{"compound": "aqueous [Ga(C4H5NO4)(H2O)3]⁺", "system": "octahedral, singlet, ligand bound by 1 amine N and 2 carboxyl O; ligand, in any protonation state: L-aspartate", "method": "ωB97M-V/SMD//B3LYP-D4 with no outer waters", "smallest Wiberg index between gallium and a coordinated carboxyl oxygen": 0.45, "greatest Wiberg BO of any Ga–O(carboxy) bond": 0.48, "Wiberg bond index between Ga and the amine N of the ligand": 0.42, "lowest Ga–O(H2O) WBI": 0.37, "largest Ga–O(water) Wiberg bond index": 0.38}